First-principles data

| Crystal | Space group | Case | Method | Mean atomic volume [A^3/atom] |
|---|---|---|---|---|
| MnTiF6 | P-1 | -2% biaxial strain in the (010) plane | PET-OMat-S (machine-learned potential) | 15.0 |